Compound	Space group	System	Method	Result
KNaTiO3	C2/c	-	PET-OMAD-S (machine-learned potential)	volume 14.2 Å3/atom
TiGe	P6_3mc	in the unit cell of SnGe	PBE	theoretical Eg 0.51 eV